amorphous As–Te–Se (42 at.% As, 23 at.% Te and 35 at.% Se) by r²SCAN+rVV10 (remark: a learned potential made the glass) -> cv (harmonic, 500 K) 0.278 J/g·K, cv (harmonic, 600 K) 0.279 J/g·K